Computed values

| Crystal | Symmetry | Method | Result |
|---|---|---|---|
| Cs₃SbO₄ | Pmmn, orthorhombic | HSE | theoretical Eg^dir 4.53 eV |
| LiSn₂N₃ | Cmc2₁, orthorhombic | r²SCAN | formation enthalpy -0.1 eV atom⁻¹ |
| Ca incorporated in a 30-nanometer Ga₁₉In₁₇N₃₆ film | - | HSE06 with charge correction, with the valence edge from PBE+U shifted to HSE06 | trap level above the valence band edge 0.5151 eV |
| LaTi₆Rh₄ | P4/nmm, tetragonal | r²SCAN | V/N 17 Å^3/atom |